Calculated properties

LuAsO3 (Pnma, orthorhombic) was studied in r2SCAN, where its density equals 7.46 g/cm³, its energy above competing phases equals 69 meV/atom and its cohesive energy equals 5.66 eV/atom.
MoHfMnO7 (P-3, trigonal) was studied in r2SCAN+U+rVV10, where its shear modulus equals 42 GPa and its Young's modulus equals 105 GPa.
In experiments on ZrS3 (P21/m), the density is 3.66 g/cm³ (monoclinic, 298 K). Within r2SCAN+rVV10, ZrS3 (P21/m) is found to have a density of 3.72 g/cm³, an energy above competing phases of -92 meV/atom and a cohesive energy of 5.24 eV/atom.
TaKTe2 (P6_3/mmc, hexagonal) was studied in r2SCAN+rVV10, where its magnetic moment equals 0.00 μB per atom.
The (010) surface of AuBa (Cmcm, orthorhombic) was studied in r2SCAN, where its work function equals 2.13 eV.
Within PBEsol, Ti3VCo2O (Fd-3m) (remark: the magnetic order is undecided) is found to have a magnetic moment of 0.11 μB per atom.
Within r2SCAN, CdHPO3 (R-3, rhombohedral) is found to have a shear modulus of 24 GPa and a Young's modulus of 65 GPa.
ScMg2CaSrLiN4 (P2_1/m, monoclinic) was studied in HSE06, where its theoretical least direct gap equals 3.28 eV and its theoretical band gap with spin-orbit coupling equals 3.25 eV.
Within r2SCAN, CsKHf4Sb4ON (P4/mmm) is found to have a density of 7.09 g/cm³, an energy above competing phases of 33 meV/atom, a cohesive energy of 4.94 eV/atom and a states at Fermi level of 0.18 per eV per atom.
Hg2HfBr6 (P-1) was studied in r2SCAN+rVV10, where its density equals 6.45 g/cm³, its energy above competing phases equals 28 meV/atom and its cohesive energy equals 2.96 eV/atom.
The (10-14) surface of AlCoLa2O6 (R-3, rhombohedral) (spin-unpolarized) was studied in r2SCAN, where its surface energy equals 1.55 J/m².
GdLiRb2H6 (Fm-3m, cubic) was studied in r2SCAN, where its density equals 3.34 g/cm³, its energy above competing phases equals 142 meV/atom and its cohesive energy equals 2.43 eV/atom.
Ti9Hf6KRbC12O6 (P-31m, trigonal) was studied in r2SCAN, where its shear modulus equals 100 GPa and its Young's modulus equals 250 GPa.
Within HSE06 with spin-orbit coupling where it matters, over all directions, BeSi4O9 (P4_2, tetragonal) is found to have an electron effective mass of 0.53 electron masses.
NaGeP (R3m, rhombohedral) was studied in HSE06+D3, where its theoretical band gap equals 1.01 eV.
Within r2SCAN, PtLuB3 (Cmcm, orthorhombic) is found to have a formation energy of -0.55 eV per atom.
Within DD-r2SCANH with spin-orbit coupling, Cs2TeBrClF4 (P-1) is found to have an excess of the least direct gap over the band gap by DD-r2SCANH of 0.05 eV.
AlCuNi2 (Fm-3m, cubic) was studied in r2SCAN (remark: the magnetic order is undecided), where its largest atomic moment equals 0.17 μB, its magnetisation equals 0.08 T, its size of the spin polarisation at Fermi level equals 12 % and its lead of parallel spins over the best other order equals 1 meV per magnetic atom.
Within r2SCAN+rVV10, the (0001) surface of Nb8InP4Se8 (P-6m2, hexagonal) is found to have a surface energy of 0.19 J/m².
Within r2SCAN, Al12Ga4As15Te (I-43m, cubic) is found to have a volume of 23.2 Å³ per atom.
GaInSe3 (R3m, rhombohedral) was studied in r2SCAN+rVV10, where its shear modulus equals 20 GPa and its Young's modulus equals 51 GPa.
2H-WTe2 was studied in r2SCAN+rVV10, where its volume equals 25.7 Å³ per atom.
The (114) surface of Fe9LaSi4 (I4/mcm, tetragonal) was studied in r2SCAN, where its surface energy equals 1.92 J/m².
Within PBE0, Ca24Mg7PtO32 (C2/m) is found to have a theoretical band gap of 4.12 eV.